## ZrCo₂P₂ (P3̄m1)
SevenNet-l3i5 (machine-learned potential) results
lowest Γ-point phonon frequency excluding acoustic modes (imaginary reported as negative): 135.3 1/cm

## Ti₂TaNi (P4/mmm)
SOGGA results
remark: doubtful: it relaxed to a cell whose proportions differ from the given one's by over 8%
lowest Γ-point phonon frequency excluding acoustic modes (imaginary reported as negative): 123.7 1/cm

## CrCo₅ (Cm)
MACE-MPA-0 (machine-learned potential) results
lowest Γ-point phonon frequency excluding acoustic modes (imaginary reported as negative): 137.8 1/cm

## Co₂PdNi₄ (R3m)
SevenNet-l3i5 (machine-learned potential) results
lowest Γ-point phonon frequency excluding acoustic modes (imaginary reported as negative): 57.51 1/cm

## Ru₃CoNiAl₅ (P4mm)
PBEsol results
lowest Γ-point phonon frequency excluding acoustic modes (imaginary reported as negative): 85.12 1/cm

## AgInSeTe (Cc)
PBEsol results
lowest Γ-point phonon frequency excluding acoustic modes (imaginary reported as negative): 28.82 1/cm

## Rh8Cu (I4/mmm)
PBEsol results
lowest Γ-point phonon frequency excluding acoustic modes (imaginary reported as negative): 140.6 1/cm

## ScNbC₂ (P6₃/mmc)
PET-MAD-S 1.6 (machine-learned potential) results
lowest Γ-point phonon frequency excluding acoustic modes (imaginary reported as negative): 126.5 1/cm

## Zr₂Pd₂Au (Cmcm)
PBEsol results
lowest Γ-point phonon frequency excluding acoustic modes (imaginary reported as negative): 54.89 1/cm

## Pt₂NiGe₄ (R3̄m)
PBEsol results
lowest Γ-point phonon frequency excluding acoustic modes (imaginary reported as negative): 44.80 1/cm

## Hf4ZrS5Se5 (Cm)
rVV10 results
lowest Γ-point phonon frequency excluding acoustic modes (imaginary reported as negative): 37.29 1/cm

## MgVGe (P4/nmm)
PBEsol results
lowest Γ-point phonon frequency excluding acoustic modes (imaginary reported as negative): 128.3 1/cm